Crystal  Case  Functional  Remark  ¹⁷O quadrupolar coupling constant C_Q [MHz]  EFG asymmetry parameter η
InGaZnO4 in a low-density amorphous state at 4.75 g/cm³  O atom (bonded to 1 In, 1 Ga and 2 Zn at 1.82 to 2.40 Å), pristine structure from quench run 7  DFT-r2SCAN  such values missed their lab check; a learned potential made the glass  2.80  0.87